Computed values

Compound, Space group, Case, Method, Result
Nb6BiSb, Fmmm, -, r²SCAN, ΔHf 0.06 eV per atom
Ti2FeCo2Sb3, P3m1, "double counting: fixed, kelvin: 600", r²SCAN+DMFT at 600 K with a fixed double counting, "magnetic-ion character at the poorer band edge in DMFT, set to 0 if gapless or if a wide band determines the gap 0.00 %"
NbMnSi, Pnma, (111) slab, r²SCAN, E_vac − EF 3.97 eV
Th3OsIrGa2, Imm2, -, r²SCAN, magnetic moment 0.00 μB per atom
CaNbSe3, R-3, -, r²SCAN+rVV10, calculated E_gap 0.00 eV
SrMg4O5, Pmmn, -, r²SCAN, volumetric mass density 4.08 g/cm3; E_hull (compound itself excluded from the hull) 67 meV/atom; cohesive energy Ec 5.19 eV per atom
Hf2CdB3, R-3m, -, r²SCAN, volumetric mass density 10.89 g/cm3; cohesive energy Ec 6.22 eV per atom; density of states at the Fermi level 0.15 per eV per atom
Ga2TaO3, P2_1/m, -, r²SCAN, volumetric mass density 5.79 g/cm3; E_hull (compound itself excluded from the hull) 305 meV/atom; cohesive energy Ec 5.48 eV per atom; density of states at the Fermi level 0.12 per eV per atom
V4CP2, P-62m, (10-11) slab, r²SCAN, surface formation energy 2.37 J m-2
Ag2MgO2, P4_12_12, -, r²SCAN+rVV10, volumetric mass density 6.43 g/cm3; E_hull (compound itself excluded from the hull) 57 meV/atom; cohesive energy Ec 4.02 eV per atom
Cu4HfO4, P2_1, -, r²SCAN, ΔHf -1.52 eV per atom
B3P3N8, P-1, no spin, HSE06, calculated E_gap 5.33 eV
LuVSi, P-62m, -, r²SCAN, shear modulus 59 GPa; tensile modulus 148 GPa
YPtAuZn, F-43m, -, r²SCAN+rVV10, ΔHf -0.74 eV per atom
Sr2Al2HfO7, P-42_1m, -, HSE06, calculated minimum direct band gap 5.46 eV
Sr2AuHgGeAs, Pmma, -, r²SCAN+rVV10, magnetic moment 0.00 μB per atom